LuNaSSe in I41md, +1% uniaxial strain along [110] by PET-MAD-S 1.6 (machine-learned potential) => V/N 22.5 Å3/atom
W₃C in Pnma by PET-OMat-S (machine-learned potential) => formation energy from the elements 0.17 eV/atom
Li₅AgO₂S in P4/mmm, -0.75% strain applied along the [100] axis by DFT-PBE => computed E_g (direct) 2.654 eV
YScAlN3 in P3m1 by DFT-r2SCAN => bulk modulus K 205 GPa
Na₂Cr₃GaO₈ in C2/c by PBE+U => formation energy from the elements -2.11 eV/atom
ScBN2 in P-3m1 by DFT (LDA) => V/N 9.4 Å3/atom
Ag₂CuSn in Pmn2₁ by DFT-PBE => V/N 18.1 Å3/atom
AlBP2 in C2/m by optB88-vdW => electronic density of states near the Fermi level (within about 0.2 eV) 0.282 states/eV per atom
PbSiGe₂ in Pmm2, under +4.5% shear between [100] and [001] by DFT-PBE => electronic density of states near the Fermi level (within about 0.2 eV) 0.082 states/eV per atom
KFeZr₂O₆ in P4/mmm by DFT-PBEsol => formation energy from the elements -2.23 eV/atom
NaBiTi2O6 in R3, -0.8% uniaxial strain along [0001] by PET-MAD-S 1.6 (machine-learned potential) => V/N 11.7 Å3/atom
L21 TmCu₂In by DFT-PBEsol => formation energy from the elements -0.25 eV/atom
PdTe₂, sheet by DFT-r2SCAN (remark: doubtful) => m_h* (harmonic average over directions) 1.051 mₑ
rhombohedral BaTiO₃, +0.8% strain applied along the [0001] axis by GLLB-SC (remark: doubtful) => m_h* (harmonic average over directions) 1.523 mₑ
SiO₂ in P6₄22, under biaxial strain of -1.6% in the (0001) plane by non-SCC DFTB (tight binding) => lowest zone-centre optic mode frequency (negative when imaginary) -69.16 cm⁻¹
YCo4B in P6/mmm, no spin by WC => electronic density of states near the Fermi level (within about 0.4 eV) 1.427 states/eV per atom, relative energy (reference: run with ferromagnetic initial moments) 45.10 meV per Co atom
Sn₃S₂Se in P3̄m1 by DFT-PBEsol => V/N 24.6 Å3/atom
TaRe in Cmmm by PBE+SOC => V/N 16.4 Å3/atom
NbWS₄ in P6̄m2, under biaxial strain of +4.5% in the (0001) plane by r2SCAN+D3(BJ)-ATM => electronic density of states near the Fermi level (within about 0.2 eV) 0.490 states/eV per atom, strain energy E_s 61.16 meV atom⁻¹, average in-plane stress (tensile positive) 10.67 GPa
TiO2(B) in C2/m, -1.2% biaxial strain in the (010) plane by DFT-PBEsol (remark: doubtful) => m_h* (harmonic average over directions) 3.572 mₑ [expt.: unstrained TiO2 (anatase, I41/amd): hole mass 0.8 m_e (298 K)]
MoS₂, sheet, -1.2% equibiaxial in-plane strain by HSE06@PBE => ionization energy 6.01 eV
La₈Te in P6̄2m, under +1.5% shear between [112̄0] and [11̄00] by DFT-PBEsol => electronic density of states near the Fermi level (within about 0.2 eV) 1.490 states/eV per atom, strain energy E_s 0.306 meV atom⁻¹, shear stress σ_s 0.190 GPa
ZnO by DFT (LDA) => bulk modulus K 162 GPa [expt.: bulk modulus 139.4 GPa (adiabatic)]
ordered Sn₀.₅Ge₀.₅ in P6₃/mmc by PET-MAD-S 1.6 (machine-learned potential) => G_H 8.37 GPa, isotropic Young's modulus in the Voigt–Reuss–Hill (VRH) scheme 23.92 GPa, energy relative to the P3̄m1 phase 199.8 meV atom⁻¹, Hill-averaged Poisson ratio 0.428, longitudinal acoustic velocity (polycrystalline average) 3.208 km s⁻¹, speed of sound (shear waves, polycrystal) 1.137 km s⁻¹